DFT results

When the reduction [WOF3(OH)(H2O)]⁻ + H⁺ + e⁻ = [WF3(OH)2(H2O)]⁻ in aqueous solution is calculated with PBE0-D3(BJ)/SMD//B3LYP-D4 with 12 explicit outer waters (remark: the method's mean absolute error on like measurements is 0.19 V; a species may have a lower form), the standard reduction potential vs SHE is -0.82 V. We ran ωB97M-V/C-PCM//B3LYP-D4 with no outer waters and a literature proton hydration energy on the aqueous half-reaction [Ce(NO3)(H2O)8]³⁺ + e⁻ ⇌ [Ce(NO3)(H2O)7]²⁺ + H2O (ligand, in any protonation state: nitrate) (remark: the same calculation in ωB97M-V/SMD missed its lab check) and found that its standard reduction potential vs SHE is 3.49 V. We ran r2SCAN-D4/SMD//B3LYP-D4 with 12 explicit outer waters on the electrode reaction [GeF(OH)4]⁻ + 2 H⁺ + 2 e⁻ = [GeF(OH)2]⁻ + 2 H2O in water (remark: the method's mean absolute error on like measurements is 0.30 V) and found that its standard reduction potential vs SHE is -0.25 V. We ran r2SCAN-D4/SMD//B3LYP-D4 with 12 explicit outer waters on the aqueous redox couple [PtCl2(OH)4]²⁻/[PtCl2(OH)2]²⁻, written as [PtCl2(OH)4]²⁻ + 2 H⁺ + 2 e⁻ ⇌ [PtCl2(OH)2]²⁻ + 2 H2O (remark: the method's mean absolute error on like measurements is 0.30 V) and found that its standard reduction potential vs SHE is 0.73 V. When the half-cell reaction [TeOF5(OH)]²⁻(aq) + 2 H⁺(aq) + 2 e⁻ ⇌ [TeF5(OH)]²⁻(aq) + H2O in water is calculated with ωB97M-V/C-PCM//B3LYP-D4 with no outer waters (remark: the same calculation in ωB97M-V/SMD missed its lab check), the standard reduction potential vs SHE is 1.29 V. We ran ωB97M-V/C-PCM//B3LYP-D4 with no outer waters and a literature proton hydration energy on the one-electron reduction of aqueous [Cu(NH2OH)3(H2O)3]²⁺ to [Cu(NH2OH)3]⁺ and 3 H2O (ligand, in any protonation state: hydroxylamine) (remark: the same calculation in ωB97M-V/SMD missed its lab check) and found that its standard reduction potential vs SHE is 0.72 V. We ran PBE0-D3(BJ)/SMD//B3LYP-D4 with no outer waters on the electrode reaction [GeCl2(OH)3]⁻ + 2 H⁺ + 2 e⁻ = [GeCl2(OH)]⁻ + 2 H2O in water (remark: the same calculation in ωB97M-V/SMD missed its lab check; the method's mean absolute error on like measurements is 0.38 V) and found that its standard reduction potential vs SHE is 0.00 V. When the aqueous half-reaction [Cu(NO3)3(H2O)2]⁻ + e⁻ ⇌ [Cu(NO3)3]²⁻ + 2 H2O (ligand, in any protonation state: nitrate) is calculated with ωB97M-V/SMD//B3LYP-D4 with no outer waters and a literature proton hydration energy (remark: this method missed its lab check; the method's mean absolute error on like measurements is 0.49 V), the standard reduction potential vs SHE is 0.51 V.